First-principles data

formula	case	method	remark	NQCC C_Q for ¹⁷O [MHz]
a-InGaZnO4	O atom (bonded to 1 In, 1 Ga and 1 Zn; 2.61 Å from the defect) at an O vacancy holding two H (charge +2; as one H on metal and a hydroxyl; the missing O was bonded to 2 In, 1 Ga and 1 Zn; nearest metals In at 2.0 Å, Zn at 2.1 Å, Ga at 2.3 Å, In at 2.8 Å and Zn at 3.2 Å)	LAK on r2SCAN geometries	such values missed their lab check; a learned potential made the glass	4.14